Computed values

Within LAK on r2SCAN geometries, a Ga atom (bonded to 4 O; 2.85 Å from the defect) at an O vacancy holding one H (charge +1; as H on metal; the missing O was bonded to 2 In and 1 Zn; nearest metals In at 2.1 Å, In at 2.1 Å, Zn at 2.3 Å, Ga at 2.9 Å and Zn at 3.1 Å) in a-InGaZnO4 (remark: such values missed their lab check; a learned potential made the glass; the structure isn't a minimum in HSE06) is found to have a nuclear quadrupole coupling constant C_Q of ⁷¹Ga of -12.9 MHz.

A Ga atom (bonded to 4 O; 3.80 Å from the defect) at an O vacancy holding one H (charge +1; as H on metal; the missing O was bonded to 3 Ga; nearest metals Ga at 1.7 Å, Ga at 2.0 Å, Ga at 2.0 Å, Ga at 2.9 Å and Ga at 3.1 Å) in a-Ga2O3 was studied in HSE06 on r2SCAN geometries (remark: such values missed their lab check; a learned potential made the glass; the sign means little, as η is near 1), where its nuclear quadrupole coupling constant C_Q of ⁷¹Ga equals -2.9 MHz.